Computed values

## BaNi2Si (R-3m, No. 166)
DFT-LDA results
energy of formation: -0.50 eV per atom